Formula & Symmetry & Functional & Reflectance (450 nm) [%] & Reflectance (550 nm) [%] & Reflectance (633 nm) [%] & Reflectance (650 nm) [%] \\
\hline
LaY2Bi3 & Immm & r2SCAN+rVV10 & 41 & 40 & 40 & 40 \\
Mg2TiPd8 & C2/m & r²SCAN & 64 & 66 & 66 & 66 \\
Sn5AsTe4 & I4/mmm & r2SCAN+rVV10 & 71 & 76 & 78 & 77 \\
La3Pd2Au4 & C2/m & r²SCAN & 45 & 36 & 42 & 45 \\
La2YSb3 & Immm & r2SCAN+rVV10 & 38 & 38 & 37 & 37 \\
Ca5Au4Ge & P4/mmm & r²SCAN & 44 & 47 & 76 & 78 \\
SrScGa2Al2 & P-3m1 & r²SCAN & 49 & 48 & 52 & 52 \\
ordered Hf0.5Ti0.5Ru & P4/mmm & r²SCAN & 55 & 56 & 56 & 56 \\